Simulation summary

Within PBEsol on HSE06 geometries, the (Mo$_\text{In}$–F$_\text{i}$) defect complex in bixbyite indium oxide (charge 0, spin 1, on the In site with 6 O at a mean 2.19 Å, about C1 symmetry, nucleus: In with 6 O at 2.17 to 2.22 Å, 3.39 Å from the atom with the most spin) is found to have a quadrupole coupling eQVzz/h of ¹¹⁵In of 159 MHz and a net spin on the atom (in its Voronoi cell) of 0.013 electrons.
Within HSE06, the (In$_\text{Ga}$–V$_\text{N}$) defect complex in hexagonal gallium nitride (charge 0, spin 1/2, about Cs symmetry, nucleus: In with 3 N at 2.15 to 2.20 Å, part of the defect, 2.86 Å from the atom with the most spin) is found to have a quadrupole coupling eQVzz/h of ¹¹⁵In of -44.6 MHz, a field-gradient asymmetry η of 0.29, a net spin on the atom (in its Voronoi cell) of 0.077 electrons, a net s spin on the atom (in its PAW sphere) of 0.002 electrons, a net p spin on the atom (in its PAW sphere) of 0.020 electrons and a net d spin on the atom (in its PAW sphere) of 0.019 electrons.
The point defect V$_\text{O}$ in IGZO (InGaZnO$_{4}$) (P2/m) (Ga and Zn ordered in rows, charge +1, spin 1/2, on the O site with 3 In and 1 Zn at a mean 2.12 Å, about Cs symmetry, nucleus: In with 6 O at 2.15 to 2.21 Å, 5.81 Å from the atom with the most spin) was studied in DD-PBE0 on HSE06 geometries (remark: this charge is never the stable one), where its quadrupole coupling eQVzz/h of ¹¹⁵In equals 152 MHz and its net spin on the atom (in its Voronoi cell) equals 0.002 electrons.
In on Hf's site next to N on O's site in monoclinic HfO2 (P21/c) (charge +1, spin 1/2, on the O site with 3 Hf at a mean 2.08 Å, about C1 symmetry, nucleus: In with 6 O at 2.09 to 2.31 Å, part of the defect, 3.1 Å from the atom with the most spin) was studied in HSE06, where its quadrupole coupling eQVzz/h of ¹¹⁵In equals 187 MHz, its field-gradient asymmetry η equals 0.38 and its net spin on the atom (in its Voronoi cell) equals 0.000 electrons.
Within PBEsol on HSE06 geometries, In on Sn's site next to Sb on Sn's site in rutile SnO2 (P42/mnm) (charge +1, spin 1/2, about Cs symmetry, nucleus: In with 6 O at 2.10 to 2.28 Å, part of the defect, 2.28 Å from the atom with the most spin) is found to have a quadrupole coupling eQVzz/h of ¹¹⁵In of 181 MHz and a net spin on the atom (in its Voronoi cell) of -0.004 electrons.